Simulation summary

Task: estimate the r2SCAN+rVV10 result for amorphous TiO2-La2O3-ZrO2-Nb2O5 (17.2 mol% ZrO2, 15.3 mol% La2O3 and 7.4 mol% Nb2O5, balance TiO2) (remark: a learned potential made the glass).
Answer: density 4.947 g/cm³, Young's modulus 98.1 GPa, mean coordination of the cations 6.25, mean bond length 2.152 Å and formation energy -3.45 eV/atom